Formula  Space group  Case  Method  Work function [eV]
Ge1 Sc5 Se5  C2/m, #12  (100) facet, 5.7 Å film  r2SCAN+SOC  3.9